DFT results

Co3Pt2Cu3 (Pmmm), Ag substituting for Cu (next to 6 Co, 2 Cu and 4 Pt), 1 in 12; GGA-PBEsol; density of electronic states g(E) within roughly 0.4 eV on either side of the Fermi level: 1.125 states/eV per atom; spin polarisation near the Fermi level: -68.03 %; net magnetic moment of the simulation cell (spin only): 24.6 Bohr magnetons; maximum local spin moment: 1.852 Bohr magnetons
AgCu6 (Immm), (110) slab, film 10.5 angstroms in thickness; SG4; electron work function: 4.63 eV
Pb2Se2SnTe (P-3m1), substitutional Cl impurity at the Te site, 1 out of 4; r²SCAN; lattice parameter a: 4.393 Å; c: 10.85 Å; average distance from the dopant site to its 6 nearest neighbors: 3.236 Å; ΔV/V (per-atom volumes): -0.782 %
Hf2IrTa (P4/mmm), (110) slab, film 6.9 angstroms in thickness; SCAN+rVV10; electron work function: 4.40 eV
WMo3Fe8 (P3m1), neutral Fe vacancy (site 1 of 4), 36-atom cell, from the pure elements; r²SCAN; defect formation energy: 1.68 eV
cadmium cyanamide (R-3m), (11-20) slab, film 12.3 angstroms in thickness; GAM; E_vac − E_CBM: 2.72 eV
Sr2IrZn (R3m), (11-20) surface, 15.1 Å film; vdW-DF; density of electronic states g(E) within roughly 0.2 eV on either side of the Fermi level: 0.679 states/eV per atom
CsLiO4Se (F-43m), (110) slab, film 5.8 angstroms in thickness; HSE; E_vac − E_VBM: 6.74 eV